formula; symmetry; case; theory; remark; principal ¹⁷⁷Hf hyperfine value (smallest in size) [MHz]; principal ¹⁷⁷Hf hyperfine value (middle in size) [MHz]; principal ¹⁷⁷Hf hyperfine value (largest in size) [MHz]
o-HfO2; Pca21, no. 29; tantalum replacing hafnium neighboring magnesium replacing hafnium (TaHf–MgHf), charge 0, spin 1/2, about C1 symmetry, nucleus: Hf with 7 O at 2.01 to 2.24 Å, 2.24 Å from the atom with the most spin; HSE06 hybrid DFT; "this charge is never the stable one; the electron may be partly the host's own; the isotropic part lacks core polarization"; -14.5; -15.4; -17.1
zircon-type HfSiO4; -; hydrogen at an interstitial site neighboring lanthanum replacing hafnium (H_i–La_Hf), charge -1, spin 1/2, about C1 symmetry, nucleus: Hf with 8 O at 2.10 to 2.40 Å, 4.07 Å from the atom with the most spin; HSE06 hybrid DFT; "this charge is never the stable one; the isotropic part lacks core polarization"; 18.4; 18.4; 23.2
ordered Hf0.5Zr0.5O2; Pc, no. 7; yttrium replacing zirconium neighboring carbon replacing oxygen (YZr–CO), polar orthorhombic phase, Hf and Zr in alternate (001) planes, charge +2, spin 1/2, on the O site with 2 Hf and 2 Zr at a mean 2.19 Å, about C1 symmetry, nucleus: Hf with 6 O at 2.02 to 2.30 Å and 1 C at 2.26 Å, 2.26 Å from the atom with the most spin; HSE06 hybrid DFT; the isotropic part lacks core polarization; 31.8; 34.4; 65.9